DFT results

| Compound | Symmetry | Method | Remark | Harmonic average of the effective mass of holes over crystal directions [m_0] |
|---|---|---|---|---|
| Na₂CO₃ | C2/m | mBJ | doubtful | 4.342 |